{"compound": "cyclo[C(CH₂CH₃)CH(O)CHCHCHCH]_ads → cyclo[C(CH₂CH₂)CH(O)CHCHCHCH]_ads + H_ads at the ruthenium (101̄5) surface", "method": "r2SCAN+rVV10//rev-vdW-DF2", "remark": "the same calculation in rev-vdW-DF2 missed its lab check", "activation barrier from the adsorbed reactant [eV]": 0.45}
{"compound": "NH₃* dissociation to NH₂* + H* on N(CH₃)₂/Mo(110) with 2.7 N(CH₃)₂ species/nm²", "system": "1.12 nm² cell", "method": "r2SCAN+rVV10//rev-vdW-DF2", "remark": "the same calculation in rev-vdW-DF2 missed its lab check on clean surfaces' barriers", "activation barrier from the adsorbed reactant [eV]": 0.56, "reverse activation barrier from the separately adsorbed products [eV]": 1.76, "energy of the transition state less that on the clean surface, both relative to the gas [eV]": 0.06}
{"compound": "cyclo[C(CH₂CH₃)(SiH₂)CHCHCHCH]* → cyclo[C(CH₂CH₃)(SiH)CHCHCHCH]* + H* on Ni-terminated δ-Ni₂Si(100) (axes b < a < c)", "method": "optB88-vdW//rev-vdW-DF2", "remark": "the same calculation in rev-vdW-DF2 missed its lab check", "activation barrier from the adsorbed reactant [eV]": 0.25}
{"compound": "the reaction CoCl* → Co* + Cl* on Si-terminated CoSi2(111)", "method": "RPBE//rev-vdW-DF2", "activation barrier from the adsorbed reactant [eV]": 0.52}
{"compound": "splitting of an adsorbed CO species into atomic C and atomic O, both adsorbed on Ir(111)", "method": "optB88-vdW//rev-vdW-DF2", "remark": "the same calculation in rev-vdW-DF2 missed its lab check", "activation barrier from the adsorbed reactant [eV]": 3.23, "energy of the transition state relative to the gas-phase reactant [eV]": 1.10}
{"compound": "the reaction CH3CHNHCH3* → CH3CNHCH3* + H* on Rh(111)", "method": "RPBE//rev-vdW-DF2", "activation barrier from the adsorbed reactant [eV]": 0.63}
{"compound": "surface dissociation step CH₃OH* + * → CH₂OH* + H* on Al/Ni-terminated NiAl(110)", "method": "RPBE//rev-vdW-DF2", "activation barrier from the adsorbed reactant [eV]": 1.61, "energy of the transition state relative to the gas-phase reactant [eV]": 1.41}
{"compound": "surface reaction CHNH₂_ads → NH₂_ads + CH_ads on TaSi₂(101̄2), Si termination", "method": "optB88-vdW//rev-vdW-DF2", "remark": "the same calculation in rev-vdW-DF2 missed its lab check; the surface itself rearranges", "activation barrier from the adsorbed reactant [eV]": 0.95}
{"compound": "reaction star-C4* → CCC* + C* on Al-terminated γ-TiAl(110)", "system": "star-C4: three bare carbon atoms around a fourth", "method": "rev-vdW-DF2", "remark": "this method missed its lab check", "activation barrier from the adsorbed reactant [eV]": 1.11}
{"compound": "I atom transfer from adsorbed SiCl₂I to the Si-terminated NiSi₂(111) surface, leaving SiCl₂*", "method": "rev-vdW-DF2", "remark": "this method missed its lab check", "activation barrier from the adsorbed reactant [eV]": 0.71}
{"compound": "iodine abstraction from adsorbed Al(Me-amd)I by the aluminum/cobalt-terminated (110) face of CoAl to leave Al(Me-amd) and I on the surface", "system": "Me-amd: N,N'-dimethylacetamidinate", "method": "rev-vdW-DF2", "remark": "this method missed its lab check; a bond is so stretched that an adsorbate may be little more than its pieces", "activation barrier from the adsorbed reactant [eV]": 0.17}
{"compound": "the reaction TiI2* → TiI* + I* on N/Ti-terminated TiN(100)", "method": "r2SCAN+rVV10//rev-vdW-DF2", "remark": "the same calculation in rev-vdW-DF2 missed its lab check; the saddle has no imaginary mode on a rigid slab", "activation barrier from the adsorbed reactant [eV]": 1.36}